First-principles data

r²SCAN on r²SCAN+rVV10 geometries run on clean monoclinic HfO2(-111) slab, surface O atom (bonded to 3 Hf; 0.5 Å below the surface's top heavy atom; one of 6 alike) finished: ground-state Bader charge of O = -1.32 e, Bader charge on core-ionised O, counting the hole's positive charge = -0.79 e, full span of initial-state O 1s XPS shifts within the set of like atoms (highest − lowest) = 0.06 eV
ωB97M-V//ωB97X-D3(BJ) run on gas-phase dissociative ionization e⁻ + Co(allyl)(CO) → Co(CO) + allyl⁺ + 2 e⁻ (remark: not checked against measurements; spin-contaminated) finished: thermochemical threshold at 0 K = 10.66 eV
DFT (PBEsol) run on Ti [P63/mmc], Mg on Ti's site at the prismatic ⟨a⟩ edge dislocation, Burgers vector 1/3⟨11-20⟩, line along [0001], glide plane (1-100), one defect per 9.2 Å of line finished: Mg nearest-neighbour distance in bulk = 2.88 Å, net charge on the magnesium atom from Löwdin population analysis, in the bulk = 1.05 e
r2SCAN meta-GGA run on a-In2O3, In atom (bonded to 5 O at 2.07 to 2.18 Å), quenched sample no. 4, free of defects (remark: such values missed their lab check, which had only other elements; a learned potential made the glass) finished: ¹¹⁵In C_Q = 206 MHz, asymmetry parameter η of the electric field gradient tensor = 0.86
HSE06 on r²SCAN geometries run on amorphous In-Ga-Zn oxide (In:Ga:Zn = 5:1:3), In atom (bonded to 5 O; 2.44 Å from the defect) at interstitial H (charge -1; as a hydroxyl; nearest metals In at 2.4 Å, In at 2.6 Å, In at 2.6 Å, Ga at 2.7 Å and In at 3.0 Å) (remark: such values missed their lab check, which had only other elements; a learned potential made the glass; the structure isn't a minimum in HSE06; it may ionize in a larger cell; metals trap two of the electrons, and in HSE06 such forms are almost never as stable as charge +1) finished: ¹¹⁵In C_Q = -93 MHz
r²SCAN on HSE06 geometries run on zinc oxide (ZnO), substitutional arsenic impurity at the oxygen site (As_{O}), charge +1, spin 1, about C1 symmetry, nucleus: Zn with 3 O at 1.92 Å and 1 As at 2.47 Å, 2.47 Å from the atom with the most spin (remark: the isotropic part lacks core polarization) finished: ⁶⁷Zn isotropic hyperfine interaction A_iso = -7.77 MHz, b(⁶⁷Zn) (hyperfine convention A∥ = a + 2b) = 5.46 MHz
ωB97M-V/C-PCM//B3LYP-D4 run on the aqueous cleavage of the Ge-Si bond of GeH3-SiH3 (a cluster model of SiGe) by water, 3 further explicit waters, in pure water, direct path with no adduct (remark: this method missed its lab check; ωB97M-V's barriers for Ge and SiGe are far above those from measured etch rates) finished: maximum Gibbs energy rise from the reactants or any minimum to a later transition state at 25 °C = 210.5 kJ/mol, log10 k (Eyring, per bond, k in s⁻¹, 25 °C, pure water) = -24.1
CCSD(T)//ωB97X-D3(BJ) run on dissociative attachment process e + CH2Cl → Cl + CH2⁻ in the gas phase (remark: not checked against measurements) finished: thermochemical threshold at 0 K = 3.35 eV